r2SCAN gives tetragonal Sc3Ti3Ru2Al4 (I4/mmm) (+2.25% [100]/[001] shear strain) a lowest optical phonon at the zone centre (negative if imaginary) of 126.3 cm⁻¹.
PET-OMAD-S (machine-learned potential) gives hexagonal InGa2Sb3 (P63mc) a lowest optical phonon at the zone centre (negative if imaginary) of 23.74 cm⁻¹, a mean lattice thermal conductivity at 300 K of 8.262 W/(m K), a lattice thermal conductivity across the c axis at 300 K of 8.808 W/(m K), a lattice thermal conductivity along the c axis at 300 K of 7.171 W/(m K) and a mean lattice thermal conductivity at 300 K with a single isotope of each element of 8.348 W/(m K).
r2SCAN gives orthorhombic Sn3Si2Ge (Imm2) (biaxially strained by -0.5% in the (001) plane) a lowest optical phonon at the zone centre (negative if imaginary) of 63.93 cm⁻¹.
PET-OMat-S (machine-learned potential) gives D019 Ni3In (-2.4% uniaxial deformation along [1-100]) a lowest optical phonon at the zone centre (negative if imaginary) of 81.19 cm⁻¹.
PBEsol gives rhombohedral Sc2InBN4 (R3m) a lowest optical phonon at the zone centre (negative if imaginary) of -539.8 cm⁻¹.
r2SCAN predicts that rhombohedral In4Ga3P3As4 (R3m) (-1.5% uniaxial deformation along [0001]) has a lowest optical phonon at the zone centre (negative if imaginary) of 30.69 cm⁻¹.
LDA predicts that trigonal tellurium (Te) (P3221) has a lowest optical phonon at the zone centre (negative if imaginary) of -37.96 cm⁻¹.
PBEsol gives MgHgTe2 (Pmn21) a lowest optical phonon at the zone centre (negative if imaginary) of 18.40 cm⁻¹, a mean lattice thermal conductivity at 300 K of 1.260 W/(m K) and a mean lattice thermal conductivity at 300 K with a single isotope of each element of 1.266 W/(m K).
GAM predicts that CsRbHOCl (P1) (-0.75% biaxial strain in the (001) plane) has a lowest optical phonon at the zone centre (negative if imaginary) of 33.98 cm⁻¹.
PBEsol gives monoclinic Pb5SnTe6 (C2/m) (biaxially strained by +1.5% in the (100) plane) a lowest optical phonon at the zone centre (negative if imaginary) of 26.24 cm⁻¹.
BEEF-vdW predicts that tetragonal LuRhAu2 (P4/mmm) (using the ScRhAu2 cell parameters) has a lowest optical phonon at the zone centre (negative if imaginary) of 100.8 cm⁻¹.
rVV10 predicts that orthorhombic elemental chlorine (Cl) (Cmce) (under an applied pressure of 4 GPa) has a lowest optical phonon at the zone centre (negative if imaginary) of 68.10 cm⁻¹.
PBEsol gives rhombohedral Tl6Si5 (R-3c) a lowest optical phonon at the zone centre (negative if imaginary) of 20.18 cm⁻¹.
PET-MAD-S 1.6 (machine-learned potential) gives cubic Ag7P (Fm-3m) a lowest optical phonon at the zone centre (negative if imaginary) of 24.00 cm⁻¹.
PET-MAD-S 1.6 (machine-learned potential) gives orthorhombic Ta3Nb5Pt2 (Amm2) (+2.4% [010]/[100] shear strain) a lowest optical phonon at the zone centre (negative if imaginary) of 28.46 cm⁻¹.
HSE06 predicts that orthorhombic Sc4AsSb3 (Cmmm) has a lowest optical phonon at the zone centre (negative if imaginary) of 76.11 cm⁻¹.
HSE06 predicts that tetragonal Mg4Cu3In (P4/mmm) has a lowest optical phonon at the zone centre (negative if imaginary) of 65.79 cm⁻¹.
PET-OMat-S (machine-learned potential) predicts that tetragonal Ti4WZn3 (P4/mmm) has a lowest optical phonon at the zone centre (negative if imaginary) of 84.92 cm⁻¹.
PBEsol predicts that orthorhombic Ga2Al2N3P (Cmm2) has a lowest optical phonon at the zone centre (negative if imaginary) of 147.3 cm⁻¹.
r2SCAN gives orthorhombic CuSi (Immm) (under an applied pressure of 2.5 GPa) a lowest optical phonon at the zone centre (negative if imaginary) of 93.22 cm⁻¹.
PBEsol predicts that orthorhombic In4AlP4As (Imm2) has a lowest optical phonon at the zone centre (negative if imaginary) of 49.63 cm⁻¹.
EAM (force field) predicts that B19 TiAu (Pmma) (-2% biaxial strain in the (100) plane) has a lowest optical phonon at the zone centre (negative if imaginary) of 50.92 cm⁻¹.
optPBE-vdW predicts that cubic NbNi3 (Pm-3m) has a lowest optical phonon at the zone centre (negative if imaginary) of 153.7 cm⁻¹.
PBEsol predicts that Ti4MoWC4 (Pm) (-0.75% biaxial strain in the (001) plane) has a lowest optical phonon at the zone centre (negative if imaginary) of 133.6 cm⁻¹.